[r2SCAN] Sr5Mn2Sn2Te3 (I4/mmm): magnetic moment = 0.00 μB/atom
[r2SCAN] ordered FeAs0.75P0.25 (Pm): magnetic moment = 0.00 μB/atom
[r2SCAN] Mn5Ir2PtN (P4/mmm): magnetic moment = 0.00 μB/atom
[r²SCAN+U] Li2VBr4 (Cmmm): magnetic moment = 0.00 μB/atom
[r²SCAN+rVV10] rutile GeO2 (P42/mnm): magnetic moment = 0.00 μB/atom
[r2SCAN] TiV2SnH2 (Ama2): magnetic moment = 0.00 μB/atom
[r²SCANh] ordered CuGa0.5Al0.5S2 (I-4): magnetic moment = 0.00 μB/atom
[r2SCAN] CrWI2Cl4 (P-1): magnetic moment = 0.00 μB/atom
[r²SCAN+U] Ni3Mn4F14 (C2/m): magnetic moment = 0.67 μB/atom
[r²SCAN+rVV10] Hg2Au4S3 (Ibam): magnetic moment = 0.00 μB/atom
[r2SCAN] SrRuN2 (P4/mmm): magnetic moment = 0.00 μB/atom
[r²SCANh] Li5Cu3Se4 (P-43m): magnetic moment = 0.00 μB/atom
[r2SCAN] Sr2SnS4 (Pbam): magnetic moment = 0.00 μB/atom
[PBEsol] Hf3Zr3N (P31m): magnetic moment = 0.00 μB/atom
[PBE] alpha-zirconium (P6_3/mmc): magnetic moment = 0.00 μB/atom
[r2SCAN] LiSc5S8 (C2/m): magnetic moment = 0.00 μB/atom
[r2SCAN] LuIr4B4 (P4_2/nmc): magnetic moment = 0.00 μB/atom
[HSEsol] KAuS2 (C2/m): magnetic moment = 0.00 μB/atom
[r2SCAN] Na5InO4 (P21212): magnetic moment = 0.00 μB/atom
[rev-vdW-DF2] ordered GeSe0.5S0.5 (Pmc2_1): magnetic moment = 0.00 μB/atom
[PBE] orthorhombic manganese phosphide: magnetic moment = 0.69 μB/atom [expt.: saturation moment per atom = 0.6 μB (B31, 2S per Mn from saturation magnetization)]
[r²SCAN+rVV10] ThCuPO (P4/nmm): magnetic moment = 0.00 μB/atom
[r²SCAN+rVV10] Cs4FeO3 (P-1): magnetic moment = 0.00 μB/atom
[r²SCAN+U] Pb2FeSbO6 (Amm2): magnetic moment = 0.00 μB/atom